DFT results

Ga2TiZn (P4/mmm) by r²SCAN → bulk modulus 117 GPa
La4GaSe3 (Pm-3m) by r2SCAN+rVV10 → bulk modulus 69 GPa
CaY4Zn5 (P4/mmm) by r²SCAN → bulk modulus 58 GPa
Nb2BP (P63/mmc) by r²SCAN → bulk modulus 213 GPa
O4SrYb2 (Pnma) by r²SCAN → bulk modulus 131 GPa
Sc2Mg3Ag3 (R3m) by r²SCAN → bulk modulus 69 GPa
Co4Fe3Mn (P4/mmm) by r²SCAN → bulk modulus 203 GPa
Al3NiSi2Y3 (P-62m) by r²SCAN → bulk modulus 98 GPa
Cu3Hf2Rh (P4mm) by r²SCAN → bulk modulus 160 GPa
DyGa3Ni2 (P6/mmm) by r²SCAN → bulk modulus 127 GPa
AsGa2Sr5 (I4/mcm) by r²SCAN → bulk modulus 30 GPa
Ba2In2O5 (barium indate) (I-42m) by r²SCAN → bulk modulus 98 GPa
Ho(CH3ON)2(HCO2)3 (C2) by r²SCAN → bulk modulus 40 GPa
Fe3Ga4 (C2/m) by r²SCAN → bulk modulus 125 GPa
Fe2GaTi3 (P4/mmm) by r²SCAN → bulk modulus 128 GPa
BiK3P2S8 (P2_12_12_1) by r2SCAN+rVV10 → bulk modulus 20 GPa
F12Hg3KRb4 (Im-3m) by r²SCAN → bulk modulus 45 GPa
AsLa8Sb5 (I-4) by r2SCAN+rVV10 → bulk modulus 60 GPa
AsRhTe (P2_13) by r²SCAN → bulk modulus 129 GPa
O24P6Ti3V2W (R3) by r2SCAN+U → bulk modulus 135 GPa
Ni3Sn2Zn2 (R3m) by r²SCAN → bulk modulus 131 GPa
In5Sb3SnTe (P1) by r2SCAN+rVV10 → bulk modulus 43 GPa
Nd2NiO4 (I4/mmm) by r2SCAN+U → bulk modulus 170 GPa
Ba3CaIrO6 (R-3c) by r²SCAN → bulk modulus 104 GPa
Ga3GeLa3 (Imm2) by r²SCAN → bulk modulus 59 GPa
CsCl-type GaIr by r²SCAN → bulk modulus 246 GPa
FMoNa3O4 (Pnma) by r²SCAN → bulk modulus 39 GPa
Ga2Ta3 (P4/mbm) by r²SCAN → bulk modulus 201 GPa
C2ZnZr3 (P6_3/mmc) by r²SCAN → bulk modulus 137 GPa
CdCu4S8Sn2Zn (P-42m) by r²SCAN → bulk modulus 74 GPa
C18H15Cl6NO5 (P1) by r2SCAN+rVV10 → bulk modulus 13 GPa
BiIn5Sn (P4/mmm) by r²SCAN → bulk modulus 42 GPa